At the DFT (r2SCAN) level, the F$_{\mathrm{O}}$-Ba$_{\mathrm{Hf}}$ associate in baddeleyite-type hafnium oxide shows a binding energy (positive if they attract) (Ba_Hf(-2) + F_O(+1) → Ba_Hf–F_O(-1)) of 1.00 eV and a binding energy (positive if they attract) (Ba_Hf(-2) + F_O(-1) → Ba_Hf–F_O(-3)) of 0.92 eV.